Simulation summary

zinc blende boron nitride, Ni interstitial; r2SCAN; distance from the Ni atom to its nearest neighbour, N (charge +1) 1.62 Å; distance from the Ni atom to its nearest neighbour, N (charge 0) 1.71 Å; distance from the Ni atom to its nearest neighbour, N (charge -2) 1.70 Å
gallium mononitride (GaN), Ni interstitial; HSE06; distance from the Ni atom to its nearest neighbour, N (charge +2) 2.04 Å; distance from the Ni atom to its nearest neighbour, N (charge +1) 1.91 Å; distance from the Ni atom to its nearest neighbour, N (charge 0) 1.91 Å